{"formula": "bare NiAl(110)", "case": "ordered monolayer of the phosphonic acid C4H11O3P (R-PO(OH)2 → RPO3* + H2, R = butyl), 3.46 molecules per nm², 2 per cell", "xc": "BEEF-vdW on rev-vdW-DF2 geometries", "remark": "this kind of calculation missed its lab check; such changes were mostly too negative; the molecules pull a cation off the surface, and may etch it", "change in work function on coating [eV]": -1.65}
{"formula": "reaction Si2Cl6* → 2 SiCl3* on Si-terminated tetragonal MoSi2(112) precovered with 3.2 PF3 per nm²", "case": "1.24 nm² cell", "xc": "r²SCAN+rVV10//rev-vdW-DF2", "remark": "the same calculation in rev-vdW-DF2 missed its lab check on clean surfaces' barriers; an adsorbed state may be short-lived; a lower path may have been missed; only an estimate, as no saddle converged", "activation barrier from the adsorbed reactant [eV]": 0.55}
{"formula": "reaction of HF(aq) with the low-k SiOCH model cluster Si(OH)₃-CH₃ that cleaves the Si–C bond", "case": "6 further explicit waters, etchant at 1 mol/L, associative path", "xc": "r²SCAN-D4/SMD//B3LYP-D4", "remark": "this method missed its lab check", "Gibbs energy barrier at 25 °C (largest rise from the reactants or any minimum reached first) [kJ/mol]": 150.5, "log10 of the Eyring rate per bond in s⁻¹ (25 °C, 1 mol/L of etchant)": -13.6}
{"formula": "monoclinic HfO2", "sg": "P21/c", "case": "Ti on Hf's site next to interstitial H, net spin 0 μB at charge -1 and 1 μB at charge -2, in a metastable form at charge -2", "xc": "DD-r²SCAN", "remark": "one charge is never the lowest (negative U); the pair isn't bound at some charges", "mass-weighted displacement ΔQ between the charge states (-1/-2) [amu^½ Å]": 2.71, "largest displacement of an atom between the charge states (-1/-2) [Å]": 0.57}
{"formula": "a Si vacancy near the interface of Al2O3 on 4H-SiC(0001)", "case": "4.0 Å into the 4H-SiC from interface 2, the C face, (000-1), of 4H-SiC against Al2O3, at a site bonded to 4 C", "xc": "DFT (r2SCAN)", "remark": "one site in one model; a metastable level in HSE06; the defect moves or rebonds away from this site; includes a wider rearrangement of the stack; involves a charge that breaks a bond of the interface's own; not converged with the cell's size; a broken-symmetry spin state; the same calculation in HSE06 missed its lab check", "transition level above valence band of 4H-SiC (-1/-2) [eV]": 1.19}
{"formula": "CoF2(110)", "case": "reaction Co(CH3)2* → Co vacancy + Co(CH3)2(g) at a top Co atom (originally bonded to 5 F), 1.25 nm² cell", "xc": "r²SCAN+rVV10", "remark": "not checked against measurements", "desorption energy of the etch product [eV]": 2.33}
{"formula": "amorphous In-Ga oxide (In:Ga = 1:2)", "case": "O atom (bonded to 3 Ga; 2.83 Å from the defect) at an O vacancy holding two H (charge +2; as one H on metal and a hydroxyl; the missing O was bonded to 3 Ga; nearest metals Ga at 2.0 Å, Ga at 2.1 Å, Ga at 2.3 Å, Ga at 2.8 Å and Ga at 3.1 Å)", "xc": "LAK on r²SCAN geometries", "remark": "such values missed their lab check; a learned potential made the glass", "quadrupole coupling C_Q of ¹⁷O [MHz]": 5.28}
{"formula": "the reaction Al(CH3)2Cl* → Al(CH3)2* + Cl* on Al-terminated Al3Ta(110) precovered with 7.2 Br per nm²", "case": "1.4 nm² cell", "xc": "harmonic transition-state theory on optB88-vdW//rev-vdW-DF2", "remark": "the same calculation in rev-vdW-DF2 missed its lab check on clean surfaces' barriers; the layer has a lower arrangement that the search missed; the surface itself rearranges; counts from the reactant's rearranged layer; may include a further rebuilding of the surface; any barrier to entering the layer is left out; may be too fast, as any rise to the separated fragments isn't counted", "log10 of the reaction probability per collision from the gas (300 °C, if the layer doesn't block it)": -4.6}
{"formula": "reaction Al(CH₃CH(CH₂)CH₃)2(Cp)* → Al(CH₃CH(CH₂)CH₃)2* + (Cp)* on Al-terminated Ni₂Al₃(101̄1)", "xc": "optB88-vdW//rev-vdW-DF2", "remark": "this method puts whole depositions too far uphill; an adsorbate's ring lies on the surface, and has nearly left its metal", "reaction energy (each species adsorbed separately) [eV]": -0.59}
{"formula": "Si₂N₂O", "sg": "Cmc2₁", "case": "Cr_Si defect, charge -1, spin 3/2, about C1 symmetry, nucleus: Si with 1 O at 1.64 Å and 3 N at 1.69 to 1.74 Å, 2.99 Å from the atom with the most spin", "xc": "hybrid DFT (HSE06)", "remark": "the isotropic part lacks core polarization", "principal ²⁹Si hyperfine value (smallest in size) [MHz]": -7.90, "principal ²⁹Si hyperfine value (middle in size) [MHz]": -8.09, "principal ²⁹Si hyperfine value (largest in size) [MHz]": -10.2}
{"formula": "initially bare CoSi2(111), ending in a Si-Co-Si trilayer, after adsorbing 12.8 Br per nm²", "case": "reaction HBr(g) → Br(surface) + 1/2 H2(g), 1.10 nm² cell", "xc": "rev-vdW-DF2//r²SCAN+rVV10", "remark": "not checked against measurements; a rebuilt layer, which a real surface needn't reach", "mean reaction energy (from zero up to this coverage) [eV]": -0.87}
{"formula": "ordered Hf₀.₅Zr₀.₅O₂", "sg": "Pc", "case": "Al_Hf–N_O, polar orthorhombic phase, Hf and Zr in alternate (001) planes, charge +1, at a 3-fold site of O, C1 symmetry, local vibrational mode: the only one, mainly a stretch of O-N", "xc": "RPBE at r²SCAN's lattice", "remark": "its lab check passed, but had no case like this", "harmonic wavenumber [cm-1]": 913}
{"formula": "GaSb", "case": "Pb_Ga defect", "xc": "hybrid DFT (HSE06)", "distance from the Pb atom to its nearest neighbour, Sb (charge +1) [Å]": 2.83, "displacement of the Pb atom from the lattice site (charge +1) [Å]": 0.11}
{"formula": "indium gallium oxide (amorphous, 2 In per 1 Ga)", "case": "O atom (bonded to 3 In and 1 Ga; 2.57 Å from the defect) at an O vacancy holding one H (charge +1; as H on metal; the missing O was bonded to 2 In and 2 Ga; nearest metals Ga at 2.0 Å, In at 2.0 Å, In at 2.2 Å, Ga at 2.5 Å and Ga at 3.7 Å)", "xc": "LAK on r²SCAN geometries", "remark": "such values missed their lab check; a learned potential made the glass", "quadrupole coupling C_Q of ¹⁷O [MHz]": -1.56}
{"formula": "Mn_Si substitution at the CSL Σ5 (210)[001] symmetric tilt boundary in CaF2-structured NiSi₂", "case": "one solute atom per 1.30 nm²", "xc": "DFT (r2SCAN)", "remark": "not checked against measurements", "segregation energy from a substitutional site in bulk NiSi2 (negative if bound) (most stable site) [eV]": -0.01}
{"formula": "amorphous In-Ga-Zn-O (In:Ga:Zn = 2:3:1)", "case": "Ga atom (bonded to 5 O at 1.85 to 1.98 Å), defect-free, quenched sample 5", "xc": "HSE06 on r²SCAN geometries", "remark": "such values missed their lab check; a learned potential made the glass; the sign means little, as η is near 1", "quadrupole coupling C_Q of ⁷¹Ga [MHz]": 13.1}
{"formula": "bare MgO (100) substrate", "case": "intact adsorbed ClF3, coverage 0.71 per nm²", "xc": "r²SCAN on r²SCAN+rVV10 geometries", "remark": "at best metastable, as a reacted form is lower", "shift of the vacuum level by the adsorbate (relative to the adsorbate-free surface) [eV]": 0.99}
{"formula": "bare AlN (101̄0) substrate", "case": "Si atom (in H7NSi3; bonded to 3 H and N) of reacted trisilylamine (split into H7NSi3 (on N) and 2 × H (on Al)), coverage 1.08 per nm²", "xc": "r²SCAN ΔSCF on r²SCAN+rVV10 geometries", "remark": "its lab check passed, but had no case like this; other products may be lower", "core-level Si 2p3/2 binding energy (from the vacuum level of the adsorbate-free surface, calibrated to one measured line) [eV]": 106.29}
{"formula": "hydroxylated monoclinic ZrO₂(1̄11) surface (4.5 bridging OH/nm²)", "case": "Si atom (bonded to H and 3 C) of intact adsorbed SiHMe3, coverage 0.75 per nm²", "xc": "r²SCAN ΔSCF on r²SCAN+rVV10 geometries", "remark": "not checked against measurements", "core-level Si 2p3/2 binding-energy shift (relative to Si bonded to H and 3 C in gaseous SiHMe3) [eV]": -0.52, "initial-state part of the Si 2p3/2 shift (relative to Si bonded to H and 3 C in gaseous SiHMe3) [eV]": 0.67, "final-state (screening) part of the Si 2p3/2 shift (relative to Si bonded to H and 3 C in gaseous SiHMe3) [eV]": -1.19}
{"formula": "InAs:Pb (F-43m, [Pb] = 1.1×10²¹ cm⁻³, 6.25% of the In sublattice)", "case": "periodic array of neutral dopants, at the undoped r2SCAN+rVV10 lattice, no spin-orbit coupling", "xc": "HSE06 on r²SCAN geometries", "remark": "not checked against measurements; unreliable, as the coarse k-mesh may polarize the carriers falsely; its carriers are neither clearly free nor bound", "spin splitting of the valence band edge (minority minus majority) [eV]": 0.027, "spin splitting of the conduction band edge (minority minus majority) [eV]": 0.099}
{"formula": "combined attack of H₃PO₄(aq) and H₃O⁺(aq) that cleaves the Si–N bond in silicon nitride modeled as the cluster Si(NH₂)₃-NH₂", "case": "3 further explicit waters, etchant at 1 mol/L, its parts already together, associative path", "xc": "LC-ωPBE-D3(BJ)/SMD//B3LYP-D4", "remark": "this method missed its lab check", "Gibbs energy of the third transition state relative to the separated reactants (Si-O forms, 25 °C) [kJ/mol]": -91.3, "Gibbs energy of the fifth intermediate relative to the separated reactants (adduct, 25 °C) [kJ/mol]": -199.7}
{"formula": "SiF₂(ads) on Ir(100)", "xc": "rev-vdW-DF2", "remark": "this method missed its lab check", "adsorption energy (negative if bound) [eV]": -3.37, "formation energy (against HF(g), SiH4(g) and H2(g)) [eV]": -4.46}
{"formula": "the reaction Ta(CH3OH)(CH3O)4(NH2)* → Ta(CH3O)4(NH2)* + CH3OH* on N-terminated ε-TaN(10-11)", "xc": "rev-vdW-DF2", "remark": "this method puts whole depositions too far uphill; a bond is so stretched that an adsorbate may be little more than its pieces", "reaction energy (each species adsorbed separately) [eV]": -1.32}
{"formula": "α-cristobalite SiO2(101) with 4.9 single silanols per nm²", "case": "etch step (*NH)2(*O)SiF + HF(g) + NH3(g) → (*NH)2SiF2 + *OH + NH3(g) (HF breaking the Si-O back bond, with NH3 as the proton's relay; NH in place of two of the site's O neighbours), 1.63 nm² cell", "xc": "HSE06-D3(BJ)//r²SCAN+rVV10 with a CCSD(T) cluster correction", "remark": "r2SCAN+rVV10 missed its lab check on barriers; a higher saddle may lie on the way; a proton is already shared or passed in the adsorbed state; the products lie above the transition state; the saddle covers only a later part of the step", "activation barrier (from the adsorbed state) [eV]": 1.38}
{"formula": "amorphous In-Ga-Zn-O (In:Ga:Zn = 2:1:1)", "case": "O atom (bonded to 1 Ga and 2 Zn; 3.14 Å from the defect) at interstitial H (charge +1; as a hydroxyl; nearest metals Ga at 2.4 Å, Ga at 2.6 Å, Ga at 2.8 Å, In at 3.1 Å and Zn at 3.1 Å)", "xc": "HSE06 on r²SCAN geometries", "remark": "such values missed their lab check; a learned potential made the glass", "quadrupole coupling C_Q of ¹⁷O [MHz]": 5.39}
{"formula": "diffusion of the Si vacancy along the coincidence interface of tetragonal MoSi2(110) with β-Si3N4(0001)", "case": "matched at 3:1 surface cells, rotated by 29.9°, Si3N4 strained by 3.1% and 2.8%", "xc": "RPBE", "remark": "the same calculation in r2SCAN missed its lab check; an idealized interface", "migration barrier in the easiest direction minus the bulk's, plus the segregation energy [eV]": 0.52}
{"formula": "BAs (F-43m) with Ge on 6.25% of the B sites (2.3×10²¹ cm⁻³)", "case": "periodic array of neutral dopants, at the undoped r2SCAN lattice, no spin-orbit coupling", "xc": "TASK on r²SCAN geometries", "remark": "not checked against measurements", "Fermi level above the conduction band edge (undoped host with as many electrons in rigid bands) [eV]": 0.464, "density of states at the Fermi level (undoped host with as many electrons in rigid bands) [per eV per cm³]": 8.9e+21}
{"formula": "β-Ga₂O₃", "sg": "C2/m", "case": "Mn_Ga defect, octahedral Ga site, neutral, 4 unpaired electrons, 1e20 defects/cm³, averaged over directions", "xc": "HSE06 (partly with r²SCAN force constants) + T-matrix and Boltzmann transport", "remark": "the same calculation in r2SCAN missed its lab check; leaves out scattering by the defect's spin or reorientation", "lattice thermal conductivity at 200 K [W/(m K)]": 25.4, "lattice thermal conductivity at 400 K [W/(m K)]": 11.3, "lattice thermal conductivity at 600 K [W/(m K)]": 7.38}
{"formula": "GaN", "case": "Feᵢ defect, charge +1, 3 unpaired electrons, no free-carrier scattering, 1e20 defects/cm³", "xc": "PBEsol (partly with r²SCAN force constants) + T-matrix and Boltzmann transport", "remark": "the same calculation in r2SCAN missed its lab check on dopants that give free carriers; the defect's scattering is probably a little low; leaves out scattering by the defect's spin or reorientation", "lattice thermal conductivity at 300 K (perpendicular to c) [W/(m K)]": 90.4, "lattice thermal conductivity at 300 K (along c) [W/(m K)]": 82.7}
{"formula": "amorphous In-Ga-Zn-O (In:Ga:Zn = 2:1:3)", "case": "In atom (neighbours O at 2.09, 2.21, 2.21, 2.23 and 2.37 Å; H at 1.88 Å; nearest metal Zn at 2.95 Å; 1.88 Å from the defect) at an O vacancy holding one H (charge -1; as H on metal; the missing O was bonded to 2 In, 1 Ga and 1 Zn; nearest metals In at 2.0 Å, In at 2.2 Å, Zn at 2.5 Å, Ga at 3.0 Å and Zn at 3.1 Å)", "xc": "LAK ΔSCF on r²SCAN geometries", "remark": "not checked against measurements; a learned potential made the glass; metals trap two of the electrons, and in HSE06 such forms are almost never as stable as charge +1; without the cell's charged background, about 0.2 eV higher per unit of positive charge", "core-level In 3d binding-energy shift (relative to its element's mean in the defect-free film) [eV]": 0.05}
{"formula": "indium gallium oxide (amorphous, 1 In per 5 Ga)", "case": "Ga atom (bonded to 4 O; 2.31 Å from the defect) at interstitial H (charge -1; as a hydroxyl; nearest metals Ga at 2.3 Å, Ga at 2.6 Å, In at 2.7 Å, Ga at 2.8 Å and Ga at 3.1 Å)", "xc": "DFT (r2SCAN)", "remark": "such values missed their lab check; a learned potential made the glass; metals trap two of the electrons, and in HSE06 such forms are almost never as stable as charge +1", "quadrupole coupling C_Q of ⁷¹Ga [MHz]": 16.6, "field-gradient asymmetry η": 0.12}
{"formula": "amorphous In-Ga-Zn oxide (In:Ga:Zn = 1:2:1)", "case": "Zn atom (bonded to 4 O at 1.89 to 2.11 Å), defect-free, quenched sample 7", "xc": "HSE06 on r²SCAN geometries", "remark": "such values missed their lab check; a learned potential made the glass; the sign means little, as η is near 1", "quadrupole coupling C_Q of ⁶⁷Zn [MHz]": 24.2}